| Crystal | Symmetry | Functional | Remark | CBM effective mass [m0] |
|---|---|---|---|---|
| Li3AgCl3Br | I4mm, No. 107 | DFT (PBEsol) | - | 0.38 |
| BaSrHfZrO6 | P2/m, No. 10 | DFT (r2SCAN) | doubtful: the result may have an error that comes from the set-up or the analysis | 0.54 |